Compound  Space group  Functional  ε′(633 nm)  Imaginary part of the relative permittivity at 633 nm
PdTeSe  P2<sub>1</sub>/m  DFT-r2SCAN  -11  24
La<sub>2</sub>Ir<sub>3</sub>AgSn<sub>4</sub>  P-4m2  DFT-r2SCAN  -1.2  13
Hf<sub>2</sub>Zn<sub>3</sub>Ga  Pmm2  DFT-r2SCAN  3.6  17
Ba2Pd2Sn  C2/c  DFT-r2SCAN  0.59  14
Ag2MgInSe4  I-4  r2SCAN+rVV10  4.4  0.70
MgCo<sub>3</sub>Ga<sub>2</sub>  P4/mmm  DFT-r2SCAN  0.07  19
NbCuGe  P4/nmm  DFT-r2SCAN  3.3  22
Y<sub>3</sub>RhGa<sub>5</sub>  P-62m  DFT-r2SCAN  8.1  24
TiPd<sub>2</sub>Pt<sub>5</sub>  Pbam  DFT-r2SCAN  -18  36
LuNiBC  P4/nmm  DFT-r2SCAN  3.9  22
HfAsTe  Immm  DFT-r2SCAN  4.9  11
PrMg  Pm-3m  DFT-r2SCAN  -6.6  24
Sn<sub>2</sub>Sb<sub>2</sub>Te<sub>5</sub>  P-3m1  r2SCAN+rVV10  -7.6  38
Sc<sub>3</sub>P<sub>2</sub>Se  I4/mmm  DFT-r2SCAN  7.6  7.8
Bi<sub>2</sub>InS<sub>4</sub>  Pbam  DFT-r2SCAN  10  2.1
TiMnFeSi  F-43m  DFT-r2SCAN  24  27
Y<sub>2</sub>RhAuIn<sub>4</sub>  Amm2  DFT-r2SCAN  -1.8  21
Ge2HoPd2  I4/mmm, No. 139  DFT-r2SCAN  -4.3  11
Y<sub>5</sub>Si<sub>3</sub>C  P6<sub>3</sub>/mcm  DFT-r2SCAN  6.9  13
YNi<sub>6</sub>Ga<sub>4</sub>  P-6m2  DFT-r2SCAN  -7.2  18
Sr<sub>2</sub>InSi<sub>2</sub>  Cmmm  DFT-r2SCAN  -1.9  14
TaV4W5  P4/mmm  DFT-r2SCAN  -0.62  24
NiPtTe2  P3m1  r2SCAN+rVV10  -4.3  17
Rb<sub>2</sub>CrCl<sub>4</sub> (rubidium tetrachlorochromate(II))  I4/mmm  r2SCAN+U+rVV10  2.0  0.05